## rhombohedral TaNa₃SeS₃ (R3c)
r²SCAN+rVV10 results
largest coupling of a longitudinal thickness vibration: 8.5 %
largest longitudinal piezoelectric strain coefficient: 24.0 pC/N
largest longitudinal piezoelectric stress coefficient: 0.55 C/m²
largest transverse coefficient e31,f of a clamped film: 0.29 C/m²
largest longitudinal piezoelectric voltage coefficient: 235.6 mV m/N
largest harvesting figure e31,f²/ε: 1.0 GPa